Simulation summary

ZrF4(-111) in the β phase, reaction Zr* + 4 F* + H2(g) → Zr vacancy + ZrHF3(g) + HF(g) at a top Zr atom (originally bonded to 6 F), 1.80 nm² surface cell by r²SCAN+rVV10 (remark: this method missed its lab check on which materials etch) → ΔE_overall per atom removed 5.00 eV
CHOH(ads) on Ir(211) at a preadsorbed hfac coverage of 1.6 nm⁻², 1.82 nm² cell, hfac: hexafluoroacetylacetonate by r²SCAN+rVV10//rev-vdW-DF2 (remark: the same calculation in rev-vdW-DF2 missed its lab check on clean surfaces) → energy of formation from CH4(g), H2O(g) and H2(g) 0.40 eV
lone zinc atom on a free-standing one-layer 1H-MoTe2 membrane with one missing Te atom in the top face, adsorbed from above by r²SCAN+rVV10 (remark: this method missed its lab check) → height relative to the layer mid-plane (negative below) 1.54 Å
SiH3(NiPr2) adsorbed on hydroxylated β-Ga2O3(010) with 5.8 terminal OH and 5.8 bridging OH per nm², adsorbed as the whole molecule, 0.73 per square nanometre by r²SCAN+rVV10 → surface distortion energy 0.05 eV, E_def(adsorbate) 0.07 eV, interaction energy between the distorted adsorbate and distorted surface -1.02 eV, non-local van der Waals contribution to the adsorption energy -0.49 eV